DFT results

Compound  System  Theory  Remark  Infrared intensity (per cell, summed over both in-plane directions) [km/mol]
α-cristobalite SiO$_{2}$(101) with a single-silanol density of 4.9 nm⁻²  band of the umbrella of CH3 bonded to Si (3 modes per cell) at the reacting site before the step O-SiMe3* + BCl3 → O-BCl2* + SiMe3Cl (earlier: SiMe3(NMe2) binds at O-H and loses NMe2 as HNMe2), slab model with a cell area of 1.6 nm²  DFT (PBEsol)  not checked against measurements; rough, from few k-points  100
Si(001)-2×1 with the top layer replaced by Ge, clean elsewhere  band of the Ge-H stretch of GeH bonded to Ge and two Si (one mode per cell) at the reacting site after the step SiH2* → SiH* + H* (bridging neighbouring atoms of two dimers in one row (Ge and Ge)), slab model with a cell area of 2.4 nm²  DFT (PBEsol)  not checked against measurements; the product may have lower forms; rough, from few k-points  12